DFT results

| formula | system | method | remark | ETS − EIS, with the reactants adsorbed separately as the initial state [eV] |
|---|---|---|---|---|
| the reaction Cu(acac)2* + H* → Cu(acac)* + Hacac* on Al-terminated θ-CuAl2(001) | Hacac: acetylacetone (enol), acac: acetylacetonate | r2SCAN+rVV10//rev-vdW-DF2 | the same calculation in rev-vdW-DF2 missed its lab check; a bond is so stretched that an adsorbate may be little more than its pieces; the barrier may be far too high, as the path may not begin at the reactant's lowest pose | 2.00 |
| formation of Ti(N(CH₃)₂)2Cl* and Al(CH₃)₂Cl* from Ti(N(CH₃)₂)2Cl₂* and Al(CH₃)₂* on the Al termination of Al₃Ti(110) | - | RPBE//rev-vdW-DF2 | further bonds break past the saddle | 0.70 |
| the reaction Mo(CH2CHCH2)Cp(CO)2* + O* → Mo(CH2CCH2)Cp(CO)2* + OH* on Mo(111) | - | rev-vdW-DF2 | this method missed its lab check | 0.99 |
| reaction SiCH₃* + H* → CH₄* + Si* on Ru(0001) | - | rev-vdW-DF2 | this method missed its lab check; only an estimate, as no saddle converged | 2.21 |
| Mo(NH)Cl₄_ads + H_ads → Mo(NH)Cl₃_ads + HCl_ads on Mo₂N(001) (β phase, Mo/N-terminated) | - | rev-vdW-DF2 | this method missed its lab check; close to its periodic image, so may depend on the cell's size; only an estimate, as no saddle converged | 3.09 |
| reaction Ir(EtCp)(cod)* + O* → Ir(cod)* + cyclo[C(CH2CH3)(O)CHCHCHCH]* on Ir(111) | cod: 1,5-cyclooctadiene | optB88-vdW//rev-vdW-DF2 | the same calculation in rev-vdW-DF2 missed its lab check; DFT didn't follow the whole path | 0.58 |
| elementary step Si₃H₈(ads) + Cl(ads) → SiH₃SiH₂SiH₂(ads) + HCl(ads) on CsCl-type RuSi(110) with Ru/Si termination | - | r2SCAN+rVV10//rev-vdW-DF2 | the same calculation in rev-vdW-DF2 missed its lab check; an adsorbate has partly split | 1.08 |
| reaction SiN(CH₃)₂* + H* → HN(CH₃)₂* + Si* on Si-terminated tetragonal MoSi₂(112) | - | r2SCAN+rVV10//rev-vdW-DF2 | the same calculation in rev-vdW-DF2 missed its lab check; the saddle is only one stage's, and another may be higher; DFT didn't follow the whole path | 1.07 |
| surface reaction Ta(CH₃)(NH₂)Cl₂(ads) + H(ads) → Ta(NH₂)Cl₂(ads) + CH₄(ads) on N-terminated ε-TaN(10-11) | - | RPBE//rev-vdW-DF2 | a lower path, on which other bonds change too, may exist; a much lower path may exist | 1.52 |
| reaction Ir(acac)* + H* → Ir* + Hacac* on Si-terminated IrSi(011) (axes b < a < c) | Hacac: acetylacetone (enol), acac: acetylacetonate | optB88-vdW//rev-vdW-DF2 | the same calculation in rev-vdW-DF2 missed its lab check | 1.52 |
| surface step TiCl₄* + SiCl₃* → TiCl₃* + SiCl₄* on the silicon-terminated (111) face of C54 TiSi₂ | - | r2SCAN+rVV10//rev-vdW-DF2 | the same calculation in rev-vdW-DF2 missed its lab check; further bonds break past the saddle | 1.06 |
| cyclo[CCCH₂CH₂CCCH₂CH](ads) + O(ads) → cyclo[CCCH₂CHCCCHCH₂](ads) + OH(ads) on Rh(211) | - | optB88-vdW//rev-vdW-DF2 | the same calculation in rev-vdW-DF2 missed its lab check | 1.44 |
| the reaction TaCp(CO)4* + H* → Ta(CO)4* + CpH* on Si-terminated TaSi2(10-12) | - | RPBE//rev-vdW-DF2 | the surface itself rearranges; a lower path, on which other bonds change too, may exist; DFT didn't follow the whole path | 1.36 |
| Langmuir–Hinshelwood reaction AlH(CH₃)₂* + Ti(N(CH₃)₂)2Cl₂* → AlH(CH₃)₂Cl* + Ti(N(CH₃)₂)2Cl* on the Al-terminated (110) facet of γ-phase TiAl | - | r2SCAN+rVV10//rev-vdW-DF2 | the same calculation in rev-vdW-DF2 missed its lab check; the saddle is only one stage's, and another may be higher; DFT didn't follow the whole path; the slab's lower magnetic state isn't used | 1.00 |
| reaction Ni(CH2CHCH2)(Cp)* + O* → Ni(cyclo[CCHCHCHCH])(CH2CHCH2)* + OH* on Ni(111) | - | optB88-vdW//rev-vdW-DF2 | the same calculation in rev-vdW-DF2 missed its lab check; a lower minimum lies just before the saddle | 1.04 |
| the reaction AlH3Cl* + NiCl* → AlH2Cl* + NiHCl* on Al/Ni-terminated NiAl(110) | - | RPBE//rev-vdW-DF2 | - | 0.40 |
| surface reaction CCCHCCHO(ads) + O(ads) → CCCHCCO(ads) + OH(ads) on Cu(111) | - | r2SCAN+rVV10//rev-vdW-DF2 | the same calculation in rev-vdW-DF2 missed its lab check | 1.31 |
| step in which adsorbed NH₃ and adsorbed Cl react to give adsorbed NH₂ and adsorbed HCl on Al/Ir-terminated IrAl(110) | - | rev-vdW-DF2 | this method missed its lab check; a lower minimum lies just before the saddle | 1.37 |
| the reaction Ti(NH)F2* + H* → Ti(NH)F* + HF* on N/Ti-terminated TiN(100) | - | rev-vdW-DF2 | this method missed its lab check; freeing the products takes more than this barrier; a reactant or product has no intact minimum | 1.88 |
| surface reaction CH₃C(ads) + O(ads) → CH₂C(ads) + OH(ads) on W(110) | - | RPBE//rev-vdW-DF2 | - | 1.84 |